W2Sc5C7 (Cmmm) was studied in r2SCAN, where its interband ε2 at 3 eV equals 12 and its interband ε2 at 5 eV equals 8.3.
Ca2NiRhZn (Imm2) was studied in r2SCAN, where its interband ε2 at 0.5 eV equals 48, its interband ε2 at 0.75 eV equals 31, its interband ε2 at 1 eV equals 21, its interband ε2 at 1.25 eV equals 23, its interband ε2 at 1.5 eV equals 18 and its interband ε2 at 2 eV equals 14.
Ca2PdP2 (C2/m) was studied in r2SCAN, where its interband ε2 at 0.5 eV equals 2.4, its interband ε2 at 0.75 eV equals 1.6, its interband ε2 at 1 eV equals 4.9, its interband ε2 at 1.25 eV equals 7.9, its interband ε2 at 1.5 eV equals 8.5 and its interband ε2 at 2 eV equals 8.6.
Within r2SCAN, TiTa2Rh (P4mm) is found to have an interband ε2 at 3 eV of 16 and an interband ε2 at 5 eV of 11.
Ir2NiW (Pmmm) was studied in r2SCAN, where its interband ε2 at 3 eV equals 29 and its interband ε2 at 5 eV equals 9.4.
Within r2SCAN, AlAuNb2 (I4/mmm) is found to have an interband ε2 at 3 eV of 19 and an interband ε2 at 5 eV of 8.0.
Within r2SCAN, Al3Tm (Pm-3m) is found to have an interband ε2 at 3 eV of 22 and an interband ε2 at 5 eV of 7.6.
GaMg4Ba2Si3 (P-4m2) was studied in r2SCAN, where its interband ε2 at 3 eV equals 19 and its interband ε2 at 5 eV equals 5.5.